First-principles data

Crystal & Case & Theory & Remark & Minimum bond distance r$_{min}$(Mo–Mo) [angstrom] & max. Mo-Mo bond distance [angstrom] & Substrate–adsorbate bond distance d(Mo–Si) [angstrom] \\
\hline
bare Mo(110) & surface Mo atom (bonded to 10 Mo, and to Si of the adsorbate; 0.1 Å above the adsorbate-free surface's top heavy atom) beside reacted SiMe3(NMe2) (split into C4H12NSi (on Mo) and CH3 (on Mo)), coverage 0.89 per nm² & r2SCAN+rVV10 & other products may be lower & 2.68 & 3.17 & 2.77 \\